{"compound": "orthorhombic La2S2HF", "space_group": "Pmmn, No. 59", "method": "r2SCAN+SOC", "remark": "doubtful: it includes the strain energy of another functional's geometry", "energy relative to the P-6m2 ordering [meV per atom]": -3.490}
{"compound": "Li2Ba2AsBi", "space_group": "Pmma", "method": "vdW-DF-C09", "remark": "doubtful: it includes the strain energy of another functional's geometry", "energy relative to the P-6m2 ordering [meV per atom]": 2.375}